DFT results

Within r2SCAN, the (0001) surface of Mg2Ga [P-62c] (ending in Ga over 3 Mg) is found to have a WF of 3.44 eV.

Within r2SCAN, the (111) surface of HfRhCuSn [F-43m] (ending in half a plane of Sn over Rh) is found to have a WF of 4.69 eV.

The (010) surface of BaPtAs2 [Cmcm] (ending in As over Ba) was studied in r2SCAN, where its WF equals 4.46 eV.

Within r2SCAN, the Mo₂WNbB₄(001) surface [Amm2, orthorhombic] (terminated by 2 B, with 2 Mo beneath) is found to have a WF of 4.70 eV.

the Ni₄ErB(101̄0) surface [P6/mmm, hexagonal] (Er₂Ni₂-terminated, with NiB beneath) was studied in r2SCAN, where its WF equals 3.95 eV.

Within r2SCAN, the Ga₂Ta(001) surface [Cmcm, orthorhombic] (Ga2Ta-terminated, with Ga2Ta beneath) is found to have a WF of 4.42 eV.

the Al₄Cr₃(001) surface [I4/mmm, tetragonal] (Al-terminated, with Cr and Cr beneath) was studied in r2SCAN, where its WF equals 3.28 eV.

the ReSmBa₂O₆(111) surface [Fm3̄m, cubic] (Ba-terminated, with 3 O beneath) was studied in r2SCAN, where its WF equals 2.33 eV.

the Ga₂Ca₆O(001) surface [P2₁/c, monoclinic] (terminated by 2 Ca, with O beneath) was studied in r2SCAN, where its WF equals 3.02 eV.

Within r2SCAN, the Hf₅B₆(001) surface [Cmmm, orthorhombic] (Hf₃B₂-terminated, with Hf₂B₄ beneath) is found to have a WF of 3.98 eV.

the Ti₆ON₂(101̄0) surface [P3̄1m, trigonal] (Ti₂N-terminated, with Ti₂N beneath) was studied in r2SCAN, where its WF equals 3.15 eV.

Within r2SCAN, the CuBSe₂(110) surface [C2/m, monoclinic] (terminated by half a layer of Cu, with B beneath) is found to have a WF of 5.14 eV.